{"formula": "amorphous Al2O3 surface at a coverage of 7.2 OH per nm²", "case": "N atom (in C16H41N4Ta; bonded to H, 2 C and Ta) of reacted Ta(NtBu)(NEt2)3 (turned into C16H41N4Ta (with H2 from the slab, on O)), coverage 0.45 per nm²", "xc": "r²SCAN ΔSCF on r²SCAN+rVV10 geometries", "remark": "not checked against measurements; one small patch, and a learned potential made the glass; the surface is metastable, as it has a lower form; other products may be lower", "core-level nitrogen 1s binding-energy shift relative to N bonded to 2 C and Ta in gaseous Ta(NtBu)(NEt2)3 [eV]": 2.11, "initial-state part of the N 1s shift (relative to N bonded to 2 C and Ta in gaseous Ta(NtBu)(NEt2)3) [eV]": 2.21, "final-state (screening) part of the N 1s shift (relative to N bonded to 2 C and Ta in gaseous Ta(NtBu)(NEt2)3) [eV]": -0.10}
{"formula": "α-quartz SiO2(0001) with a geminal silanol surface concentration of 9.7 × 10¹⁴ cm⁻²", "case": "N atom (in C11H25HfN3; bonded to H, 2 C and Hf; donating an H bond to O; N-C 1.47 to 1.48 Å, N-Hf 2.39 Å) of reacted HfCp(NMe2)3 (turned into C11H25HfN3 (with H2 from the slab, on O)), coverage 0.70 per nm²", "xc": "r²SCAN ΔSCF on r²SCAN+rVV10 geometries", "remark": "not checked against measurements; other products may be lower", "core-level N 1s binding-energy shift relative to N bonded to 2 C and Hf in gaseous HfCp(NMe2)3, a mean over 3 such atoms [eV]": 3.25, "ground-state (initial-state) contribution to the N 1s binding-energy shift relative to N bonded to 2 C and Hf in gaseous HfCp(NMe2)3, averaged over 3 such atoms [eV]": 3.34, "screening part of the nitrogen 1s chemical shift, ref. N bound to 2 C and Hf in gaseous (C5H5)Hf(NMe2)3, averaged over 3 such atoms [eV]": -0.09}